Q: What does PBEsol on HSE06 geometries give for the Cr_Al defect in AlN (charge +1, spin 1, about C3v symmetry, nucleus: Cr with 4 N at 1.86 to 1.89 Å, part of the defect and with the most spin) (remark: not checked against measurements)?
A: The quadrupole coupling eQVzz/h of ⁵³Cr is -0.48 MHz.